First-principles data

At the DD-PBE0 on HSE06 geometries level, a defect pair of an oxygen vacancy defect and an oxygen vacancy defect in quartz-type germanium dioxide (charge -1, spin 1/2, about C2 symmetry, nucleus: O with 2 Ge at 1.72 to 1.82 Å, 3.78 Å from the atom with the most spin, mean of 2 alike) shows an a_iso(¹⁷O) of -35.0 MHz, an electron–nuclear dipolar coupling constant T for ¹⁷O (A∥ = A_iso + 2T) of -3.93 MHz, a ¹⁷O nuclear quadrupole coupling e²Qq/h of -7.91 MHz and a site spin magnetisation (Voronoi-cell integration) of 0.024 electrons.